DFT results

Crystal	Symmetry	Case	Theory	Remark	Result
neutral Sn atom interacting with a neutral Tl atom in vacuum	-	collision: head-on, energy: CM frame, electronic state: lowest found	scalar-relativistic ωB97M-V	not checked against measurements	minimum interatomic separation R_min in a collision at 300 eV 1.034 Å; minimum interatomic separation R_min in a collision at 1000 eV 0.773 Å; minimum interatomic separation R_min in a collision at 3000 eV 0.568 Å
adsorbate-free Ge(001)-(2×1)	-	reaction SiH3Cl(g) → SiH3* + Cl* (dissociative adsorption; the two halves go to facing atoms of two dimer rows) at whichever two nearby dimer atoms give the lowest path (bare Ge and bare Ge), in-plane supercell area 2.56 nm²	r2SCAN+rVV10	-	zero-point vibrational contribution to ΔE_ads in the pre-reaction state 0.02 eV; zero-point vibrational contribution to the energy of reaction, with the separated reactants as the zero of energy and the product as the final state 0.01 eV
reaction WOCl4(OH2)(g) + e⁻ → WOCl4⁺(g) + H2O(g) + 2e⁻	-	-	ωB97M-V//ωB97X-D3(BJ)	not checked against measurements	thermochemical threshold Eth(0 K) 11.03 eV
diamond cubic Si	Fd-3m	Ga on Si's site next to N on Si's site, charge 0, atom: Ga with 3 Si at 2.37 to 2.38 Å and 1 N at 2.93 Å, part of the defect	r2SCAN ΔSCF	such values missed their lab check, which had only other elements; one k-point can split like atoms by about 0.3 eV	ΔEB(Ga 2p) relative to Ga_Si (q = -1) 1.24 eV; initial-state Ga 2p binding-energy shift with respect to the Ga_Si defect with charge -1 1.07 eV; final-state relaxation contribution to the Ga 2p BE shift (reference: Ga on the Si sublattice at charge -1) 0.17 eV
the Al-terminated θ-CuAl2(110) / 4 atomic planes of W2N (fcc metal with ordered N in half of its octahedral holes)(001) / Al-terminated θ-CuAl2(110) junction	-	listed from the bottom up, matched at 5:6:5 surface cells, strained by up to 3.7%, each crystal's close-packed rows turned from the last one's by 16° then 16°	RPBE	the same calculation in r2SCAN missed its lab check; an idealized interface; a lower structure may exist	work of adhesion between W2N and upper CuAl2 1.71 J m⁻²
TiCl3 adsorbed on N/Ti-terminated TiN(100)	-	-	r2SCAN+rVV10//rev-vdW-DF2	the same calculation in rev-vdW-DF2 missed its lab check on binding energies	adsorption Gibbs free energy ΔG_ads(T, p) at T = 200 °C and p = 10 Pa, harmonic approximation -2.16 eV; adsorption Gibbs free energy ΔG_ads(T, p) at T = 300 °C and p = 10 Pa, harmonic approximation -1.88 eV; adsorption Gibbs free energy ΔG_ads(T, p) at T = 400 °C and p = 10 Pa, harmonic approximation -1.60 eV
anatase TiO2	I41/amd	Cr on Ti's site, in its lowest form at each charge	HSE	an unsure charge correction; the supercell may bias an open shell's anisotropy; not checked against measurements	defect level E(0/-1) − Ev, hydrostatic strain with ΔV/V₀ = +1.5% 1.814 eV; thermodynamic transition level ε(0/-1) relative to the valence band maximum under +2% biaxial strain in the (001) plane 1.701 eV; CTL (0/-1) from the valence band edge at +1% strain, [100] uniaxial loading, most favourable orientation 1.851 eV
a shorted capacitor of wurtzite Al0.67Sc0.33N (0001) between Ir(110) electrodes	-	8 cation planes thick, ordered alloy with zigzag chains of the rarer cation, fcc Ir strained to fit the film, abrupt single-domain model	PBEsol on r2SCAN+rVV10 geometries	the same calculation in r2SCAN+rVV10 missed its lab check; includes any change in the interface's bonding	ΔφBn on switching P from pointing toward the electrode to pointing away from it 0.58 eV